Q: What does HISS give for the (001) surface of Pd4Cu5 (Immm) (10.6 Å film)?
A: The electron work function is 4.9 eV.